Simulation summary

formula, system, theory, remark, result
bare (0001)-oriented ruthenium surface, "surface Ru atom (bonded to 9 Ru, and to O of the adsorbate; level with the adsorbate-free surface's top heavy atom) beside reacted HCOOH (split into CHO2 (on Ru) and H (on Ru)), surface coverage 0.99 nm⁻²", r2SCAN ΔSCF on r2SCAN+rVV10 geometries, other products may be lower, "core-level Ru 3d5/2 binding energy (from the Fermi level, calibrated to one measured line) 279.84 eV; core-level Ru 3d5/2 binding-energy shift (relative to the substrate's own line) -0.16 eV; initial-state part of the Ru 3d5/2 shift (relative to the substrate's own line) -0.09 eV; final-state (screening) part of the Ru 3d5/2 shift (relative to the substrate's own line) -0.07 eV"
bare RuAl(110), "surface Ru atom (bonded to 6 Al and 4 Ru, and to Cl of the adsorbate; 0.1 Å above the adsorbate-free surface's top heavy atom; one of 2 alike) beside adsorbed atomic Cl, coverage 1.00 per nm²", PBEsol ΔSCF on r2SCAN+rVV10 geometries, "its lab check passed, but had no case like this; its calibration, in a metal, may not carry over", "core-level Ru 3d5/2 binding energy (from the Fermi level, calibrated to one measured line) 278.69 eV"